Computed values

Within r2SCAN, Np2Se5 in P42/nmc is found to have a root-mean-square displacement of Np along one axis at 298 K of 0.090 Å and a root-mean-square displacement of Se along one axis at 298 K of 0.094 Å.
Within HSE06 + spin-orbit coupling, conduction electrons in V2O5 in C2/m is found to have a thermopower S with 1e+18 carriers/cm³ at 600 K of -731 μV K⁻¹, a thermopower S with 1e+19 carriers/cm³ at 600 K of -532 μV K⁻¹, a thermopower S with 1e+20 carriers/cm³ at 600 K of -336 μV K⁻¹ and a thermopower S with 1e+21 carriers/cm³ at 600 K of -151 μV K⁻¹.
Within r²SCAN+rVV10, Al2TeSe4 in I4/m (600 K) is found to have a κ_L,a of 2.0 W m⁻¹ K⁻¹, a lattice thermal conductivity κ_l in the b direction of 2.0 W m⁻¹ K⁻¹ and a phonon thermal conductivity parallel to c of 3.1 W m⁻¹ K⁻¹.
ordered Mg0.5Zn0.5S in P-4m2 (600 K) was studied in r2SCAN, where its lattice thermal conductivity κ_L equals 7.8 W m⁻¹ K⁻¹, its isotopically pure lattice thermal conductivity equals 8.0 W m⁻¹ K⁻¹, its lattice contribution to the thermal conductivity with 100 nm grains equals 4.9 W m⁻¹ K⁻¹, its thermal diffusivity due to phonons equals 4.1 mm²/s, its constant-volume heat capacity equals 1.90 MJ/(m³ K) and its heat-capacity-weighted anharmonic linewidth-to-frequency ratio in percent equals 2.4.
Within r2SCAN, ilmenite-type CdGeO3 (300 K) is found to have a cubic anharmonic force as a percentage of the harmonic force at classical thermal displacements of 13, a percentage contribution of four-phonon processes to the scattering of heat-carrying phonons of 7 and a percentage contribution of tunneling to thermal conductivity of 3.
Within r²SCAN + spin-orbit coupling, In7GeIrO8 in F-43m (remark: The undoped crystal's own electrons and holes change the coefficient by 10 μV/K or more up to 10¹⁸ per cm³ at 600 K and up to 10²⁰ at 900 K, and the second set's often at heavier doping and lower temperature too. Those values, of which some even have their sign reversed, hang on the gap, and on giving electrons and holes the same relaxation time. r2SCAN usually makes a gap too narrow. HSE06 gives these bands a gap of 1.29 eV; The holes are so heavy that they may hop rather than move in bands, which the calculation assumes) is found to have a thermoelectric power of the undoped crystal at 600 K of -498 μV K⁻¹ and a thermoelectric power of the undoped crystal at 900 K of -329 μV K⁻¹.
NdCsO2 in P63/mmc (300 K) was studied in r2SCAN, where its phonon frequency at which cumulative κ_lat reaches 50% of the total equals 68 1/cm and its phonon frequency at which cumulative κ_lat reaches 90% of the total equals 149 1/cm.
wurtzite MgO in P63mc (at 600 K) was studied in r2SCAN, where its κ_L,a equals 46 W m⁻¹ K⁻¹, its lattice thermal conductivity κ_l in the b direction equals 46 W m⁻¹ K⁻¹ and its phonon thermal conductivity parallel to c equals 58 W m⁻¹ K⁻¹.
Zr6CoAs2 in P-62m was studied in r2SCAN, where its √⟨u_c²⟩ of Zr at 298 K equals 0.076 Å, its rms displacement of Zr perpendicular to c at 298 K equals 0.065 Å, its √⟨u_c²⟩ of Co at 298 K equals 0.082 Å, its rms displacement of Co perpendicular to c at 298 K equals 0.084 Å, its √⟨u_c²⟩ of As at 298 K equals 0.069 Å and its rms displacement of As perpendicular to c at 298 K equals 0.069 Å.
Holes in Cu2CdSnTe3S in Cm was studied in r²SCAN + spin-orbit coupling (remark: The undoped crystal's own electrons and holes change the coefficient by 10 μV/K or more up to 10¹⁸ per cm³ at 300 K, up to 10¹⁹ at 600 K and up to 10²⁰ at 900 K, and the second set's often at heavier doping and lower temperature too. Those values, of which some even have their sign reversed, hang on the gap, and on giving electrons and holes the same relaxation time. r2SCAN usually makes a gap too narrow. HSE06 gives these bands a gap of 0.62 eV), where its thermopower S with 1e+18 carriers/cm³ at 600 K equals -66 μV K⁻¹, its thermopower S with 1e+19 carriers/cm³ at 600 K equals 95 μV K⁻¹, its thermopower S with 1e+20 carriers/cm³ at 600 K equals 190 μV K⁻¹ and its thermopower S with 1e+21 carriers/cm³ at 600 K equals 91 μV K⁻¹.
Within r2SCAN, Pt3NiSi4 in P21/m is found to have an α_a (300 K) of 10.0 ×10⁻⁶ K⁻¹, an α_b (300 K) of 4.2 ×10⁻⁶ K⁻¹ and a linear thermal expansion coefficient along the c axis at room temperature of 14.3 ×10⁻⁶ K⁻¹.
Ba3Mn2V4O14F2 in C2/m (at 300 K) was studied in r²SCAN+U, where its κ_L,a equals 1.4 W m⁻¹ K⁻¹, its lattice thermal conductivity κ_l in the b direction equals 2.3 W m⁻¹ K⁻¹ and its phonon thermal conductivity parallel to c equals 1.6 W m⁻¹ K⁻¹.